Simulation summary

Crystal; Case; Functional; Remark; Result
H-passivated Ge(110), one H per top Ge, with 17.7 nm⁻² O added by adsorption; cell area 1.36 nm²; rev-vdW-DF2//r2SCAN+rVV10; "a rebuilt layer, which a real surface needn't reach; r2SCAN+rVV10 missed its lab check on level shifts"; vacuum level offset between the modified and unmodified surfaces (modified minus unmodified), referenced to the bulk-like region of the slab 1.95 eV
silanol-terminated SiO2 (α-cristobalite, (101) face) with 4.9 single ≡Si–OH sites per nm²; "surface O atom (bonded to H and Si, and to Sr of the adsorbate; 0.4 Å below the adsorbate-free surface's top heavy atom) beside intact adsorbed Sr(C5Me5)2, surface coverage 0.61 nm⁻²"; HSE06 ΔSCF on r2SCAN+rVV10 geometries; "its lab check passed, but had no case like this; at best metastable, as a reacted form is lower"; "EB(O 1s) (adsorbate-free surface E_vac = 0, calibrated to one experimental line) 537.22 eV; ΔEB(O 1s) relative to the substrate line -0.73 eV"